[r2SCAN] beta-gallium oxide, vacancy–hydrogen complex (Vac(Ga)–H(i)), on the Ga site with 4 O neighbours at a mean 1.84 Å, net spin 1 μB at charge -1 and 0 μB at charge -2, in a metastable form at charge -1 (remark: this method missed its lab check): (−/2−) defect level above the top of the valence band = 0.77 eV, (−/2−) defect level below the bottom of the conduction band = 2.25 eV
[r2SCAN molecular dynamics] Si(100)-(2×1):Br with one Br per dimer Si atom, one impact of a neutral 50 eV Ar atom, incident at 30° from the normal, on a line that passes 1.79 Å from Br 2.1 Å above the top and 1.40 Å from Si at the top, slab at 0 K, depths below the host's highest atom, negative above it (remark: one trajectory, not a mean): distance from the projectile to the nearest atom at 0.8 fs = 3.87 Å, distance from the projectile to the nearest atom at 5 fs = 3.30 Å, distance from the projectile to the nearest atom at 9.2 fs = 2.78 Å, distance from the projectile to the nearest atom at 13.4 fs = 2.33 Å, distance from the projectile to the nearest atom at 17.7 fs = 2.02 Å, distance from the projectile to the nearest atom at 22.2 fs = 1.98 Å
[DLPNO-CCSD(T)/CBS//B3LYP-D4 plus ωB97M-V/SMD solvation with no outer waters] [HfF3(H2O)5]⁺ + F⁻ ⇌ [HfF4(H2O)4] + H2O in water (remark: the same calculation in ωB97M-V/SMD missed its lab check; the method's mean absolute error on like measurements is 9.5 log units; a structure keeps a stray imaginary mode): log K for binding at 25 °C = 21.2
[HSE06 (partly with r2SCAN force constants) + T-matrix and Boltzmann transport] zinc-blende boron phosphide, hydrogen atom occupying a phosphorus lattice site (H(P)), charge +2, H relaxed off the site, no free-carrier scattering (remark: the same calculation in r2SCAN missed its lab check on dopants that give free carriers; from a small supercell, whose images affect the defect strongly): critical defect density nc for a 10% loss of lattice thermal conductivity (LTC) at 300 K = 1.8e+18 cm⁻³, critical defect density nc for a 50% loss of lattice thermal conductivity (LTC) at 300 K = 2.4e+19 cm⁻³
[PBEsol] Ce-substituted HfO2 (monoclinic, P21/c) with a Ce cation fraction of 12.5%, clamped to the polar phase's (111) plane at +2% biaxial strain, in its own lowest orientation, one quasi-random Hf28Ce4O64 cell (remark: not checked against measurements): ΔE vs. polar Pca21 film = -0.2 meV per formula unit
[a mean-field microkinetic model on rev-vdW-DF2 (worse than guessing on published processes)] thermal ALD of TiSi2 on Si/Ti-terminated C54-TiSi2(131) (axes a < b < c) from Ti(CH3CH(CH3)O)4, then SiH2Cl2, doses: 10 Pa for 2 s then 100 Pa for 10 s, with 5 s purges (remark: this model missed its lab check; growth from the precursor alone may be false; the model has no sink for the precursor's carbon, so any that stays limits growth; saturation is unsure, as dense layers rebuild the surface; no growth of TiSi2, with solid SiC favoured; that may be false, as this functional puts deposition too far uphill): net growth per cycle (GPC) of Si at 400 °C = 0.00 atoms/nm², net growth per cycle (GPC) of Ti at 400 °C = 0.00 atoms/nm²
[r2SCAN] oxygen-vacancy–hydrogen complex near the interface of an amorphous HfO2 film on amorphous InGaZnO4, 2.0 Å into the amorphous InGaZnO4 from interface 2 (remark: one site in one model; a nearby site is lower; a lower state of another sort isn't counted; a lower structure may be missing; the passivant doesn't stay bonded at the defect; its depth differs with its charge; not checked against measurements): binding energy with respect to atomic H (positive = exothermic binding), q = +2 → +2 = 2.07 eV
[RPBE//rev-vdW-DF2] ZrSi2(s) formation via ZrBr4(g) + 4 SiH4(g) → ZrSi2(s) + 2 SiBr2(g) + 8 H2(g) (remark: this method missed its lab check, putting depositions too far uphill): ΔE_elec of reaction = 3.37 eV, ΔrG at 200 °C, pi = 1 bar for every gas = 0.34 eV, ΔrG at 300 °C, pi = 1 bar for every gas = -0.23 eV, ΔrG at 400 °C, pi = 1 bar for every gas = -0.81 eV
[HSE06 (relaxed in HSE06)] interstitial H in non-crystalline In-Al oxide of metal ratio In:Al = 2:1, mean over sites (remark: a learned potential made the glass; not checked against measurements; in r2SCAN it would probably ionise first at some sites): easiest single-hop barrier for hydrogen migration among the metal cations, charge state -1 = 0.83 eV
[LDA] AlN, layered hexagonal, buckling suppressed by constraint, cation-site dopants Mg (8.33%) and Hf (8.33%), clamped to the wurtzite phase's (0001) plane at +2% biaxial strain, one quasi-random Al40Mg4Hf4N48 cell (remark: not checked against measurements): relative energy (wurtzite film = 0) = 159.9 meV per formula unit
[DD-r2SCAN] β-Si3N4 (space group P63/m), Mg on Si's site next to Si on N's site, on the N site with 3 Si neighbours at a mean 1.73 Å, net spin 1 μB at charge +2 and 0 μB at charge +1, in a metastable form at charge +2: (2+/+) defect level above the top of the valence band = 2.14 eV, (2+/+) defect level below the bottom of the conduction band = 4.81 eV
[r2SCAN+rVV10] hydroxylated bixbyite In2O3(111), with 3.4 bridging OH per nm², C atom (in C4H10Ga; bonded to 3 H and C; one of 2 alike) of the adsorbed product of the step O-H* + GaEt3 → O-GaEt2* + C2H6, coverage 0.56 per nm² (remark: the product may have lower forms): C-H bond length (min) = 1.09 Å, maximum C–H bond length = 1.10 Å, C–C bond length = 1.53 Å, vertical offset Δz from the highest non-H atom of the pre-adsorption surface = 1.9 Å
[r2SCAN] indium gallium oxide (amorphous, 1 In per 5 Ga), O atom (neighbours Ga at 1.86 Å (which has 4 O), Ga at 1.92 Å (5 O), In at 2.12 Å (5 O); 3.59 Å from the defect) at an O vacancy (charge 0; the missing O was bonded to 1 In and 2 Ga; nearest metals Ga at 1.5 Å, In at 1.8 Å, Ga at 2.3 Å, Ga at 3.2 Å and Ga at 3.4 Å) (remark: such values missed their lab check; a learned potential made the glass; the sign means little, as η is near 1): ¹⁷O quadrupole coupling C_Q (eQV_zz/h) = -2.90 MHz, EFG asymmetry parameter η = 0.96
[HSE06] near-interface V_N–H defect in the Al2SiO5/GaN(0001) stack, 1.5 Å into the GaN from interface 1, the Ga face, (0001), of GaN against Al2SiO5 (remark: one site in one model; includes a wider rearrangement of the stack; its depth differs with its charge; not checked against measurements): binding energy with respect to atomic H (positive = exothermic binding), q = -1 → -1 = 1.88 eV, binding energy with respect to atomic H (positive = exothermic binding), q = -2 → -2 = 2.39 eV
[r2SCAN+rVV10] Ge_Ga substitutional defect at the 180° DW on (21-30) in wz-GaN, an IDB* with a kink every 2½ cells, whose step moves those kinks, charge +1, one defect per 87 Å² of wall (remark: not checked against measurements): intrinsic domain-wall motion barrier (no defect) for the same wall area = 1.138 eV
[PBEsol on HSE06 geometries] ZrSiO4 (space group I41/amd), La on Zr's site, charge 0, spin 1/2, about C1 symmetry, nucleus: Si with 4 O at 1.59 to 1.65 Å, 1.65 Å from the atom with the most spin (remark: the defect's images may have set the spin's place; the isotropic part lacks core polarization): ²⁹Si isotropic hf coupling (Axx + Ayy + Azz)/3 = 18.9 MHz, axial component b of the ²⁹Si hyperfine tensor (A∥ = a + 2b) = -0.69 MHz
[one-shot HSE06 on r2SCAN+rVV10 orbitals and geometries] free-standing (001) slab of monoclinic (P21/c) HfO2 with 6 cation layers, 2×1 cell, bare, doped with 2 Nd for Hf and 1 O vacancy per 53 Å² cell, dopants in the outermost cation layer (remark: not checked against measurements; includes a lasting rearrangement of the host; the k-mesh can miss a band edge; 4f levels left out): ionisation energy at the face closer to the dopants = 6.60 eV, far-side ionization potential (IP) = 8.16 eV, EEA at the dopant-side face = 1.68 eV, electron affinity of the far surface = 3.24 eV, calculated energy gap (counting any surface states) = 4.92 eV
[r2SCAN on HSE06 geometries] magnesium oxide, boron–sodium complex (B(Mg)–Na(Mg)), charge -1, spin 1/2, about Cs symmetry, nucleus: O with 1 B at 1.52 Å, 4 Mg at 2.08 to 2.44 Å and 1 Na at 2.19 Å, 1.52 Å from the atom with the most spin, mean of 2 alike: CQ(¹⁷O) = -4.85 MHz, atomic spin population (Voronoi partitioning) = 0.041 electrons
[transition-state theory on RPBE with r2SCAN+rVV10's prefactor] individual Cu atom on the (100) surface of Nb (remark: the same calculation in r2SCAN+rVV10 missed its lab check on barriers): single-path hopping rate in the most favourable direction at 25 °C = 2100 s⁻¹, single-path hopping rate in the most favourable direction at 100 °C = 140000 s⁻¹, single-path hopping rate in the most favourable direction at 250 °C = 1.8e+07 s⁻¹, single-path hopping rate in the most favourable direction at 400 °C = 2.6e+08 s⁻¹
[r2SCAN+rVV10] zinc-blende ZnS(110), with one H2S for each top Zn, a third of them split into SH and H, loss peak (mostly the S-H stretch of hydrogen-bonded SH2 bonded to Zn) in the infrared difference spectrum (after less before, reacting groups only, field normal to the surface, 20 cm-1 line width) of the step S-H* + SiMe3(NMe2) → S-SiMe3* + HNMe2, 1.2 nm² cell (remark: not checked against measurements; the product may have lower forms): per-cell reduction in infrared intensity IIR, from peak height as a single-line equivalent = 37 km/mol
[r2SCAN] interstitial H in a non-crystalline In-Si-Zn mixed oxide (In:Si:Zn = 3:1:2 by moles of metal), 145-atom sample no. 3 (remark: a learned potential made the glass; not checked against measurements): average relative energy across all O sites, with the most stable configuration found as zero, charge +1 = 0.87 eV, spread (standard deviation) of the site energies over all O sites, charge state +1 = 0.42 eV
[HSE06 (partly with r2SCAN force constants) + T-matrix and Boltzmann transport] cubic carbon (space group Fd-3m), argon interstitial (Ar(i)), neutral (remark: the same calculation in r2SCAN missed its lab check; from a small supercell, whose images affect the defect strongly): critical defect density nc for a 10% loss of lattice thermal conductivity (LTC) at 300 K = 1.5e+18 cm⁻³, critical defect density nc for a 50% loss of lattice thermal conductivity (LTC) at 300 K = 2.1e+19 cm⁻³
[r2SCAN+rVV10//rev-vdW-DF2] N2H4* → NH2NH* + H* on Ir(111) precovered with 1.9 hfac nm⁻², 1.61 nm² cell, hfac: hexafluoroacetylacetonate (remark: the same calculation in rev-vdW-DF2 missed its lab check on clean surfaces' barriers; the barrier may be too high, as the path starts above the reactants' lowest state; any barrier to entering the layer is left out): saddle-point energy with respect to the gaseous reactant = -1.44 eV
[LAK on r2SCAN geometries] gallium zinc oxide (amorphous, 1 Ga per 5 Zn), Zn atom (bonded to 4 O; 3.24 Å from the defect) at an O vacancy holding one H (charge +1; as H on metal; the missing O was bonded to 1 Ga and 2 Zn; nearest metals Zn at 1.7 Å, Zn at 1.9 Å, Ga at 2.4 Å, Zn at 2.8 Å and Zn at 2.8 Å) (remark: such values missed their lab check; a learned potential made the glass): nuclear quadrupole coupling constant C_Q of ⁶⁷Zn = -15.1 MHz